Calculated properties

1. silicon oxynitride glass (N/(N+O) = 0.42): r2SCAN+rVV10 (remark: a learned potential made the glass; the cells have voids; this method failed its lab check; its conductivities tend to be low) Allen-Feldman thermal conductivity at 300 K 1.03 W/mK, thermal diffusivity (300 K) 0.570 mm²/s
2. Zr<sub>0.82</sub>Sc<sub>0.18</sub>O<sub>1.91</sub> glass: r2SCAN+rVV10 (remark: a learned potential made the glass; this method failed its lab check; its conductivities tend to be low) thermal conductivity at 100 K from Allen-Feldman theory 0.515 W/mK, thermal conductivity at 150 K from Allen-Feldman theory 0.747 W/mK, thermal conductivity at 200 K from Allen-Feldman theory 0.910 W/mK, thermal conductivity at 250 K from Allen-Feldman theory 1.02 W/mK, thermal conductivity at 400 K from Allen-Feldman theory 1.19 W/mK, thermal conductivity at 500 K from Allen-Feldman theory 1.24 W/mK
3. amorphous As44Ge20Se36: r2SCAN+rVV10 (remark: a learned potential made the glass; this method failed its lab check; its conductivities tend to be low) thermal conductivity at 600 K from Allen-Feldman theory 0.159 W/mK
4. Si–B–C–N glass (11 at.% Si, 30 at.% B, 35 at.% C and 24 at.% N, 2.765 g/cc): r2SCAN+rVV10 (remark: a learned potential made the glass) P 4.8 GPa
5. Si<sub>0.69</sub>La<sub>0.21</sub>Al<sub>0.1</sub>O<sub>1.845</sub> glass: r2SCAN+rVV10 (remark: a learned potential made the glass) density 3.39 g/cm^3
6. Ti<sub>0.29</sub>Ba<sub>0.27</sub>Zr<sub>0.24</sub>Hf<sub>0.2</sub>O<sub>1.73</sub> glass: DFT-r2SCAN (remark: a learned potential made the glass) ε(0) 18.082
7. Ta–O glass (28.6 at.% Ta and 71.4 at.% O), La<sub>Ta</sub> center: DFT-HSE06 (remark: this method missed its lab check; a learned potential made the glass) std. dev. over sites, vertical level vs. VBM, -1 → -2 0.28 eV
8. Ge–O glass (33.3 at.% Ge and 66.7 at.% O), In<sub>Ge</sub> center, site-averaged: DFT-HSE06 (remark: this method failed its lab check; a learned potential made the glass; only 2 of 6 sites gave a value) transition level ε(-/2-) measured from the VBM 6.05 eV, transition level ε(-/2-) measured down from the CBM -0.78 eV